DFT results

According to DD-RSH-CAM, a substitutional Pd impurity at the Al site (PdAl) in GaAlSb2 (space group P-4m2) (an ordered alloy) (remark: this charge state isn't settled) has a d_NN(Pd–Sb) at q = +1 of 2.56 Å and a distance of the Pd atom from the lattice site, charge +1 of 0.18 Å.